Computed values

Mn substituting for Al at the coincidence interface of Al-terminated θ-CuAl2(001) with Ta-terminated WC-type TaN(0001) (substituting on the most open Al site, one solute atom per 1.08 nm², matched at 3:15 surface cells, rotated by 15°, TaN strained by 0.1% and -3.7%) was studied in r²SCAN (remark: not checked against measurements; an idealized interface, with no sites tried inside the TaN), where its segregation energy from substitutional solution in the CuAl2 bulk (negative when the solute is bound) equals -0.15 eV. Ag substituting for Al at the Σ5 (310)[001] symmetric tilt grain boundary in θ-CuAl2 (one solute atom per 0.91 nm²) was studied in RPBE (remark: not checked against measurements), where its min E_seg vs. substitutional solute in bulk CuAl2 (E_seg < 0: segregation favored) equals -0.46 eV. Ti substituting for Cu at the coincidence interface of Al-terminated θ-CuAl2(001) with two sheets of graphene (substituting for Cu 2.5 Å from the interface plane, one solute atom per 1.08 nm², matched at 3:20 surface cells, rotated by 15°, graphene strained by 3.5% and -0.4%) was studied in r2SCAN+rVV10 (remark: not checked against measurements; an idealized interface, with no sites tried inside the graphene; may depend strongly on the coverage), where its segregation energy from substitutional solution in the CuAl2 bulk (negative when the solute is bound) equals -0.32 eV. Al-terminated θ-CuAl2(001)/O-terminated α-quartz SiO2(0001) coincidence interface with Co on the Cu site (1 solute per 1.08 nm², 3:5 surface unit cell match, twist angle 15°, SiO2 strain 3.5% and -0.4%) was studied in r²SCAN (remark: not checked against measurements; an idealized interface, with no sites tried inside the SiO2; the partner has distorted), where its min E_seg vs. substitutional solute in bulk CuAl2 (E_seg < 0: segregation favored) equals -0.44 eV. Within r²SCAN, Mg on Cu sites at the coincidence-matched interface of TiN(001) with Al-terminated θ-CuAl2(001) (substituting for Cu 2.2 Å from the interface plane, one solute atom per 0.72 nm², matched at 1:4 surface cells, rotated by 0°, TiN strained by 0.3% and 0.3%) (remark: not checked against measurements; an idealized interface, with no sites tried inside the TiN) is found to have a segregation energy from substitutional solution in the CuAl2 bulk (negative when the solute is bound) of 0.15 eV.